First-principles data

ωB97M-V//ωB97X-D3(BJ) run on gas-phase dissociative ionization e⁻ + InMe2(CH2Ph) → InMe2 + CH2Ph⁺ + 2 e⁻ (remark: not checked against measurements) finished: thermochemical reaction threshold ΔE(0 K) = 9.44 eV
B2GP-PLYP-D3(BJ)//ωB97X-D3(BJ) run on the gas-phase dissociative ionization e⁻ + NbI → Nb⁺ + I + 2 e⁻ (remark: not checked against measurements; includes a large, rough spin-orbit shift; an atom's spin-orbit lowering may be too small) finished: thermochemical reaction threshold ΔE(0 K) = 10.02 eV
PBE0-D3(BJ)//ωB97X-D3(BJ) run on dissociative ionization of gaseous Al(CF3)Cl to AlCl⁺ + CF3 + 2e⁻ by electron impact (remark: not checked against measurements) finished: thermochemical reaction threshold ΔE(0 K) = 10.42 eV
ωB97M-V//ωB97X-D3(BJ) run on the gas-phase dissociative ionization e⁻ + Co(CO)(NO)(OH2) → Co(NO)(OH2)⁺ + CO + 2 e⁻ (remark: not checked against measurements; spin-contaminated; a ground state's spin is unsure) finished: thermochemical reaction threshold ΔE(0 K) = 7.45 eV
B2GP-PLYP-D3(BJ)//ωB97X-D3(BJ) run on the gas-phase dissociative ionization e⁻ + C5F12 → CF3CF2CF2CF2CF2 + F⁺ + 2 e⁻, parent molecule: perfluoropentane (remark: this method's mean absolute error is over its lab check's limit) finished: thermochemical reaction threshold ΔE(0 K) = 22.54 eV
r2SCAN-D4//ωB97X-D3(BJ) run on the gas-phase ion-pair formation e⁻ + B(CH2Ph)Cl2 → BCl2⁻ + CH2Ph⁺ + e⁻ (remark: not checked against measurements) finished: thermochemical reaction threshold ΔE(0 K) = 9.81 eV
ωB97M-V//ωB97X-D3(BJ) run on the gas-phase dissociative electron attachment e⁻ + [AlBr3]2 → AlBr3⁻ + AlBr3 (remark: not checked against measurements) finished: thermochemical reaction threshold ΔE(0 K) = -0.21 eV
B2GP-PLYP-D3(BJ)//ωB97X-D3(BJ) run on Cl-loss channel forming BFCl⁻ in DEA to gaseous BFCl2 (remark: not checked against measurements) finished: thermochemical reaction threshold ΔE(0 K) = 3.83 eV
B2GP-PLYP-D3(BJ)//ωB97X-D3(BJ) run on gas-phase dissociative ionization e⁻ + InCp → In⁺ + Cp + 2 e⁻ (remark: not checked against measurements) finished: thermochemical reaction threshold ΔE(0 K) = 9.07 eV
B2GP-PLYP-D3(BJ)//ωB97X-D3(BJ) run on gas-phase dissociative ionization e⁻ + ZnEt(NCO) → ZnEt + NCO⁺ + 2 e⁻ (remark: not checked against measurements) finished: thermochemical reaction threshold ΔE(0 K) = 16.37 eV
PBE0-D3(BJ)//ωB97X-D3(BJ) run on the gas-phase dissociative ionization e⁻ + TeCl(NH2) → TeCl⁺ + NH2 + 2 e⁻ (remark: not checked against measurements) finished: thermochemical reaction threshold ΔE(0 K) = 11.16 eV
CCSD(T)//ωB97X-D3(BJ) run on e + Si2Cl6 → Cl + Si(SiCl3)Cl2+ + 2e (dissociative ionization, gas phase) (remark: not checked against measurements) finished: thermochemical reaction threshold ΔE(0 K) = 12.14 eV